Simulation summary

| Crystal | Theory | Volume [Å³/atom] |
|---|---|---|
| B2 RuSi | r²SCAN | 12.4 |